DFT results

Compound  Space group  Case  Method  Remark  Result
ordered Ge0.375Si0.625  Pmm2, no. 25  under biaxial strain of +3% in the (001) plane  Tersoff (force field)  -  energy relative to the unstrained cell 16.70 meV/atom; mean in-plane stress, positive in tension 4.133 GPa
BST50 (BaSrTi2O6)  Amm2, no. 38  under biaxial strain of +3% in the (001) plane  PET-OMat-S (machine-learned potential)  -  energy relative to the unstrained cell 21.03 meV/atom; mean in-plane stress, positive in tension 8.135 GPa
MgAl  R-3m, no. 166  uniaxial strain ε = +1.5% along [1-100]  EAM (force field)  -  energy relative to the unstrained cell 0.680 meV/atom; uniaxial stress, positive in tension 0.754 GPa
rutile MgF2  P42/mnm  -1.5% biaxial strain in the (001) plane  DFT (LDA)  -  energy relative to the unstrained cell 3.586 meV/atom; mean in-plane stress, positive in tension -3.181 GPa
SrCu2N2  P2/m, no. 10  under biaxial strain of +1.5% in the (010) plane  SevenNet-0 (machine-learned potential)  -  energy relative to the unstrained cell 3.241 meV/atom; mean in-plane stress, positive in tension 2.382 GPa
β-Si3N4  P63/m  -2.4% biaxial strain in the (10-10) plane  non-SCC DFTB (tight binding)  -  energy relative to the unstrained cell 19.04 meV/atom; mean in-plane stress, positive in tension -12.30 GPa
Sb4Se2STe3  Cm, no. 8  under biaxial strain of +3% in the (010) plane  PET-MAD-S 1.6 (machine-learned potential)  doubtful: it relaxed to a cell whose proportions differ from the given one's by over 8%  energy relative to the unstrained cell 4.839 meV/atom; mean in-plane stress, positive in tension 0.758 GPa
paraelectric lithium niobate  R-3c, no. 167  under biaxial strain of -1% in the (11-20) plane  PET-OMAD-S (machine-learned potential)  -  energy relative to the unstrained cell 2.013 meV/atom; mean in-plane stress, positive in tension -3.083 GPa